Simulation summary

bixbyite In2O3 (Ia-3), vanadium (V, which isn't a vacancy) on In's site, charge +1, spin 1/2, on the In site with 6 O at a mean 2.19 Å, about C2 symmetry, nucleus: O with 1 V at 1.88 Å and 3 In at 2.26 to 2.38 Å, 1.88 Å from the atom with the most spin, mean of 2 alike; r²SCAN on HSE06 geometries; quadrupole coupling eQVzz/h of ¹⁷O: -2.23 MHz; net spin on the atom (in its Voronoi cell): -0.031 electrons
amorphous oxide with a metal composition of In:Ga:Zn = 5:1:6, Zn atom (bonded to 4 O; 2.30 Å from the defect) at an O vacancy with one H 3.3 Å away (charge -1; as H on metal; the missing O was bonded to 2 In and 2 Zn; the metals nearest to the vacant site are In at 1.6 Å, Zn at 1.8 Å, Zn at 2.0 Å, Zn at 2.3 Å and Zn at 3.6 Å); DFT (r2SCAN) (remark: such values missed their lab check; a learned potential made the glass; it may ionize in a larger cell; metals trap two of the electrons, and in HSE06 such forms are almost never as stable as charge +1; the sign means little, as η is near 1); quadrupole coupling C_Q of ⁶⁷Zn: 26.1 MHz; field-gradient asymmetry η: 0.95
Pca2_1 Hf0.5Zr0.5O2(111) ferroelectric capacitor with Ir(111) electrodes under short-circuit boundary conditions, 6 cation planes thick, ordered alloy, fcc Ir strained to fit the film, abrupt single-domain model, polarization counted from cubic fluorite, with 1/2 N added for each outermost cation at its top interface, polarized toward the top interface, at the interface that the polarization points away from; r²SCAN+rVV10 (remark: not checked against measurements); areal density of contacts from the film's Zr to the electrode's Ir: 13.3 per nm²; shortest length of contacts from the film's Zr to the electrode's Ir: 3.07 Å; mean length of contacts from the film's Zr to the electrode's Ir: 3.40 Å
Ru substituting for Al at the coincidence interface of NiAl(110) with Ru(0001), interfacial solute density of one atom per 0.93 nm², 8:15 surface cells in coincidence at 30°, ruthenium layer strained by -0.2% and -2.2%; DFT (r2SCAN) (remark: not checked against measurements; an idealized interface, with no sites tried inside the Ru); segregation energy from a substitutional site in bulk NiAl (negative if bound) (most stable site): -0.27 eV
OH on Te's site in free-standing monolayer 2H-WTe2; r²SCAN+rVV10 + spin-orbit coupling (remark: the same atoms are lower as another defect; such values missed their lab check); transition level above valence band (+1/0): 0.22 eV; transition level below conduction band (+1/0): 0.64 eV; transition level relative to the vacuum level (+1/0): -4.37 eV; transition level above valence band (0/-1): 1.01 eV; transition level below conduction band (0/-1): -0.15 eV; transition level relative to the vacuum level (0/-1): -3.58 eV
aqueous conversion of [In(C2H3N3)2(OH)(H2O)3]²⁺ (octahedral, singlet, ligand bound by 2 ring N, protonated at ring N ×2) to [In(C2H2N3)(C2H3N3)(H2O)4]²⁺ (octahedral, singlet, ligand bound by 2 ring N, protonated at ring N), balanced by liquid water; ligand, in any protonation state: 1,2,4-triazole; LC-ωPBE-D3(BJ)/SMD//B3LYP-D4 with no outer waters (remark: not checked against measurements); standard Gibbs energy change at 25 °C: 9.4 kJ/mol
splitting of Si(CH3)(OH)2–CH3 (a cluster mimicking low-k organosilica) at the Si–C bond by F⁻ in water, associative attack at 1 molar etchant, with 3 more water molecules included explicitly; ωB97M-V/C-PCM//B3LYP-D4 (remark: this method missed its lab check; the change with temperature is unreliable); log10 of the Eyring rate per bond in s⁻¹ (80 °C, 1 mol/L of etchant): -12.4
aluminum nitride, Fe atom occupying an Al lattice site, charge +1, spin 2, about C3v symmetry, nucleus: Al with 4 N at 1.89 Å, 5.01 Å from the atom with the most spin; PBEsol on HSE06 geometries (remark: the isotropic part lacks core polarization); isotropic ²⁷Al hyperfine coupling a: -0.46 MHz; axial ²⁷Al hyperfine coupling b (A∥ = a + 2b): 0.13 MHz
boron nitride (F-43m, No. 216), Ni atom occupying a B lattice site, spin state with total moment 2 μB for defect charge -1 and 1 μB for defect charge -2; hybrid DFT (HSE06); transition level above valence band (-1/-2): 5.12 eV; transition level below conduction band (-1/-2): 0.67 eV
scandium aluminum nitride ScAl7N8 (Cm, No. 8), Au atom occupying a Sc lattice site, alloy with ordered site occupancies; hybrid DFT (HSE06); zero phonon line (hole capture at charge -2): 2.80 eV; relaxation energy (hole capture at charge -2): 0.51 eV; mean phonon energy (hole capture at charge -2): 81 meV; lower bound on the Huang Rhys factor (hole capture at charge -2): 6.3; classical barrier to nonradiative capture (hole capture at charge -2): 2.60 eV; emission peak if radiative (hole capture at charge -2): 2.29 eV
antipolar orthorhombic (Pbca) Hf0.5Zr0.5O2 doped with 6.25 cat.% Er, charge-compensated by oxygen vacancies on 1.56% of the O sites, epitaxially strained to the (111) plane of the polar phase at -2% biaxial strain, in its own lowest-energy orientation, single Hf15Zr15Er2O63 SQS; DFT (r2SCAN) (remark: not checked against measurements); energy relative to the polar Pca21 film: -10.6 meV per formula unit
extra scandium atom in sp² amorphous BN, charge state q = +2, electron chemical potential at midgap, average over the cells' most stable sites; PBEsol on r²SCAN geometries (remark: not checked against measurements; the glass is a bond-switching model; charge or spin leaves the guest in some cells; the guest binds to a flaw of the glass in some cells; the glass settled further in some cells; this method may prefer other sites); solution energy (against bulk Sc): -2.53 eV; solution energy (against a free Sc atom): -7.06 eV